## La2PtGa10 (#139)
SOGGA results
volume: 18.9 Å³/atom

## PtPd3Ge4 (#6), shear strain of +3.38% between the [100] and [010] directions
PBEsol results
DOS within ~0.2 eV of E_F: 0.259 states/eV per atom
E_strained − E_unstrained: 4.518 meV per atom
shearing stress: 2.688 GPa